HfCrCo (Imma) was studied in r²SCAN (remark: With all its spins parallel, the crystal lies 117 meV per spin above this order in r2SCAN, which is far less than in the model. So its spins don't follow the model, and none of these values can be relied on), where its Néel temperature equals 1080 K, its magnetic ordering temperature in the mean-field approximation equals 1770 K, its Curie–Weiss temperature equals -355 K, its bandwidth of spin-wave excitations equals 462 meV, its maximum magnon velocity v<sub>max</sub> equals 96 km s⁻¹ and its minimum magnon velocity v<sub>min</sub> equals 64 km s⁻¹. Within r²SCAN+rVV10, SrY<sub>4</sub>Se<sub>5</sub> (R-3m) is found to have a second-order elastic constant C<sub>11</sub> of 122 GPa, a second-order elastic constant C<sub>12</sub> of 45.2 GPa, a second-order elastic constant C<sub>13</sub> of 59.2 GPa, a second-order elastic constant C<sub>33</sub> of 113 GPa, a second-order elastic constant C<sub>44</sub> of 62.7 GPa and a second-order elastic constant C<sub>14</sub> of 31.6 GPa. Within r²SCAN, La<sub>2</sub>MgNi<sub>3</sub>Ga<sub>4</sub> (P-4m2) is found to have a shear modulus of 29.9 GPa, a Young's modulus of 80.6 GPa, a Poisson coefficient of 0.35, a crystal density of 6.77 g cm⁻³, a bulk modulus of 89.9 GPa and an A<sub>U</sub> of 0.87. Within r²SCAN, Fe<sub>2</sub>Co<sub>3</sub> (R-3m) is found to have a volume dependence of the magnetic moment, ∂ln m/∂ln V of 0.40 and a bulk modulus of 199 GPa. Within r²SCAN+rVV10, Ba<sub>4</sub>PbSe<sub>5</sub> (I4) is found to have an effective mass of conduction electrons within the a–b plane of 0.47 m0 and an electron effective mass m<sub>e</sub>* along the c direction of 0.45 m0. Li(O<sub>2</sub>)<sub>4</sub> (R-3m) was studied in r²SCAN, where its bulk modulus equals 19 GPa. Within r²SCAN, KNiPaS3 (Cmcm) is found to have a calculated E<sub>g</sub>^dir of 0.67 eV and a calculated band gap with SOC of 0.51 eV. InSn<sub>5</sub> (Cmmm) was studied in r²SCAN, where its L* value equals 94, its a* equals -1, its colour coordinate b* equals -1 and its chroma (C*<sub>ab</sub>) equals 1. HgPdF<sub>5</sub> (C2/c) was studied in r²SCAN, where its maximum sphere-projected spin moment equals 0.48 μ_B and its energy difference E<sub>non</sub>-AM − E<sub>AM</sub> between the most stable non-altermagnetic and altermagnetic orders equals -1.7 meV per magnetic atom. K<sub>2</sub>HgZn<sub>3</sub>F<sub>12</sub> (C2/m) was studied in HSE, where its calculated band gap equals 0.00 eV. Hf2ZrInB (P4/mmm) was studied in r²SCAN, where its volume-normalised absorption cross-section of a small spherical particle in water over 400–700 nm equals 7.0 μm²/μm³ and its volume-normalised absorption cross-section of a small spherical particle in water over 700–1350 nm equals 2.5 μm²/μm³. SbP5O14 (Pnma) was studied in r²SCAN shifted to the HSE06 gap, where its refractive index extrapolated to infinite wavelength equals 1.69, its high-frequency dielectric constant equals 2.84, its real refractive index (589 nm) equals 1.71, its static electronic birefringence equals 0.013, its birefringence Δn at 589 nm equals 0.014 and its Abbe number equals 51.